Computed values

| formula | symmetry | method | polycrystalline Poisson's ratio ν (Hill average) | longitudinal acoustic velocity (polycrystalline average) [km/s] | polycrystalline transverse sound velocity [km/s] | Debye temperature derived from elastic moduli [K] |
|---|---|---|---|---|---|---|
| Fr₂AgBiCl₆ | Fm3̄m | GGA-PBEsol | 0.346 | 2.880 | 1.399 | 149.4 |